First-principles data

NH₂ overlayer on Ru(0001), supercell area of 1.02 nm² / rev-vdW-DF2 (remark: lies above a mixture of thinner and denser layers in rev-vdW-DF2) / electron work function at a surface coverage of 5.9 nm⁻² 3.20 eV / average Bader charge per adsorbate at a coverage of 5.9 nm⁻² -0.37 e